Simulation summary

Calculations on chalcopyrite CdP2Si with optB86b-vdW yield an elastic constant C33 of 103 GPa, an elastic constant C44 of 52.8 GPa and an elastic constant C66 of 49.9 GPa.